Calculated properties

According to PBEsol, Pd3Pt2Ni3 [R3m] has a volume of 13 Å³ per atom.